Calculated properties

Within DFT-PBEsol, ordered Ta0.5Nb1.5Mn (Fmm2) is found to have a cell volume per atom of 15.5 A^3/atom.
AlCu4 (Cmmm) was studied in GAM, where its cell volume per atom equals 14.8 A^3/atom.
Within DFT-PBEsol, Cd3BeSe4 (P-43m) is found to have a cell volume per atom of 24.8 A^3/atom.
Cu5Rh (Cmmm) was studied in HSE12s, where its cell volume per atom equals 12.4 A^3/atom.